DFT results

r2SCAN run on Ti₃Ta₂C₄(31-2) surface (space group C2/m) finished: vacuum work function = 3.89 eV